When Sc₃Pd₂Ni [P4/mmm] (-2% uniaxial strain along [110]) is calculated with HSE06, the volume is 17.1 Å³/atom.